Computed values

compound; space group; case; method; remark; result
the second transition state in the aqueous cleavage of the Si-O bond of Si(OH)2-O in the ring Si(OH)2O(Si(OH)2O) (a cluster model of strained SiO2) by H3PO4; -; "3 further explicit waters, etchant at 1 mol/L, associative path; at this point: H transfer"; B3LYP-D4/C-PCM; -; "interatomic distance r(Si-O) for the bond to the departing group 1.869 angstrom; imag. freq. (abs. value) 454 cm^-1"
gaseous Ru(O2CH)2; -; name: bis(formato)ruthenium; binary-encounter-Bethe (BEB) theory on Hartree-Fock orbitals with an ωB97M-V threshold; "not checked against measurements; Hartree-Fock's electronic state may differ from DFT's"; "maximum total electron ionization cross section σ_max 13.2 Å²; E(σ_max) for electron-impact ionization 96 eV"
gas-phase dissociation CuCp(N2)⁺ → CuCp + N2⁺; -; -; ωB97M-V//ωB97X-D3(BJ); "not checked against measurements; a structure keeps a stray imaginary mode"; ΔE of dissociation at 0 K 9.36 eV
initially clean bixbyite In₂O₃(111) with 3.4 O atoms per nm² each replaced by 2 F; -; 1.78 nm² supercell; HSE06//r2SCAN+rVV10; a rebuilt layer, which a real surface needn't reach; "highest occupied energy level of the slab with respect to vacuum -7.83 eV; CBM of the slab vs. vacuum -5.40 eV"
amorphous oxide of Ga and Zn in the atomic ratio 2:1; -; O atom (bonded to 2 Ga and 2 Zn at 1.85 to 2.16 Å), quenched structure 1, no defects; r²SCAN; "such values missed their lab check; a learned potential made the glass"; "C_Q(¹⁷O) -3.52 MHz; asymmetry parameter η of the electric field gradient tensor 0.83"
Hf-site-substituted SrHfO₃ in the perovskite structure (1 Si per 8 f.u.); -; unstressed R-3 structure; GGA-PBEsol; not checked against measurements; "lowest non-acoustic phonon frequency at the gamma point (40-atom cell, LO-TO splitting omitted) 56 cm^-1; maximum zone-center optical frequency ω_max for the 40-atom cell excluding LO-TO splitting 843 cm^-1"
Zr₅GeSb₃; No. 193; r2SCAN-relaxed structure; PBEsol + Boltzmann transport with a constant mean free path; not checked against measurements; "transverse orbital magnetoresistance Δρ/ρ at Bλ = 100 T nm (averaged over three axes) 4.8 %; transverse orbital magnetoresistance Δρ/ρ at Bλ = 1000 T nm (averaged over three axes) 89 %; orbital contribution to the longitudinal magnetoresistance at Bλ = 100 T nm, averaged over x, y and z 2.7 %; orbital contribution to the longitudinal magnetoresistance at Bλ = 1000 T nm, averaged over x, y and z 36 %"
gas-phase reaction Ti(NMe2)4(PH3) → Ti(NMe2)4 + PH3; -; -; ωB97M-V//PBE0-D3(BJ); "not checked against measurements; a ligand is only loosely held"; "bond strength as the dissociation enthalpy at T = 298 K 11.5 kJ mol⁻¹; ΔG (298 K, 1 bar) -25 kJ mol⁻¹; ΔG (500 K, 1 bar) -52 kJ mol⁻¹; ΔG (700 K, 1 bar) -77 kJ mol⁻¹"
RuAl; No. 221; isolated [100] wire in vacuum, 1.84 nm in diameter,, 60 atoms per unit cell, composition Al₃₀Ru₃₀; PBEsol on rescaled r2SCAN geometries; this method missed its lab check on elements' work functions; WF 4.38 eV
wurtzite GaN co-doped with Mg (33.3% of cation sites) and Nb (16.7% of cation sites); -; 0 GPa, one Ga₂₄Mg₁₆Nb₈N₄₈ quasirandom supercell, spatially uniform +P to −P switching through P6_3/mmc; HSE06 on r2SCAN+rVV10 geometries; not checked against measurements; ΔE_sw (switching barrier) 127.1 meV per formula unit
cubic InP; No. 216; O–vacancy defect pair (OP–VIn), global-minimum configuration found for each charge state; DD-r2SCAN; -; "relaxation volume (charge state -2, electron reservoir at the VBM) -32.8 Å^3; trace of the relaxation volume tensor for q = -2, E_F at the CBM -60.8 Å^3; strain derivative of the defect formation energy, dE_f/dε, for biaxial tension in the (001) plane, q = -2, E_F at the VBM 132 meV/%; lowest slope of formation energy vs. tensile strain among defect orientations, uniaxial stress along [110], charge -2, Fermi level at the valence band maximum 43 meV/%; formation energy change per unit tensile strain under [110] uniaxial stress, highest value over orientations, q = -2, E_F at the valence band maximum 88 meV/%"
orthorhombic Pca2₁ ZrO₂; -; film orientation (001), biaxial strain -1%, domain state: single, tensor axes: 1 = long axis, 3 = P direction from the fluorite reference; GGA-PBEsol; not checked against measurements; "elastic modulus C11 405 GPa; elastic modulus C22 381 GPa; elastic modulus C33 380 GPa; elastic modulus C23 135 GPa; elastic modulus C13 127 GPa; elastic modulus C12 172 GPa"
Ru on Cu's site in amorphous Cu50Ta50; -; mean over sites; PBEsol on r2SCAN geometries; "not checked against measurements; a learned potential made the glass; only 2 sites gave a value; sites were chosen for an easy hop of the host's atom"; "binding energy to a neighboring Cu vacancy (positive = attractive) 0.03 eV; jump barrier into an adjacent copper vacancy 0.76 eV"
YCd₃; No. 63; r2SCAN-optimized geometry with lattice parameters c < a < b; r2SCAN + Boltzmann transport with a constant mean free path; "this method missed its lab check; the mean Hall coefficient's sign depends on the scattering that is assumed; the bands' parts of the mean Hall coefficient nearly cancel, so unequal scattering could change even its sign"; "low-field Hall coefficient R_0 for H ∥ a at T = 295 K -0.853 ×10⁻¹⁰ m³/C; low-field Hall coefficient R_0 for H ∥ b at T = 295 K -0.226 ×10⁻¹⁰ m³/C; R_H (ordinary, B → 0, B ∥ c, T = 295 K, negative if electron-like) 4.10 ×10⁻¹⁰ m³/C; orientationally averaged weak-field ordinary Hall coefficient at 295 K 1.01 ×10⁻¹⁰ m³/C"
a-In–Ga–Zn–O with cation ratio In:Ga:Zn = 1:4:1; -; "O atom (bonded to 1 In, 1 Ga and 1 Zn; 3.61 Å from the defect) at interstitial H (charge +1; as a hydroxyl; nearest metals In at 2.5 Å, In at 2.7 Å, Ga at 3.0 Å, In at 3.2 Å and In at 3.3 Å)"; HSE06 on r2SCAN geometries; "such values missed their lab check; a learned potential made the glass"; C_Q(¹⁷O) 4.68 MHz
the aqueous equilibrium [VOF2(OH)(H2O)2] ⇌ [VO2F2]⁻ + 2 H2O + H⁺; -; -; ωB97M-V/SMD//B3LYP-D4 with no outer waters and a literature proton hydration energy; "this method missed its lab check; the method's mean absolute error on like measurements is 4.1 log units"; "pKa value at 25 °C -6.4; standard free energy of reaction (ΔG°_r, 25 °C) -36.6 kJ mol⁻¹"